Calculated properties

α-alumina, Os dopant on an Al site (Os(Al)), charge +2, spin 3/2, about C3 symmetry, nucleus: O with 4 Al at 1.79 to 1.98 Å, 3.81 Å from the atom with the most spin, mean of 3 alike by HSE06 → principal ¹⁷O hyperfine value (smallest in size) -0.65 MHz, principal ¹⁷O hyperfine value (middle in size) -0.70 MHz, principal ¹⁷O hyperfine value (largest in size) -2.03 MHz, core-polarization part of the isotropic ¹⁷O hyperfine coupling 0.23 MHz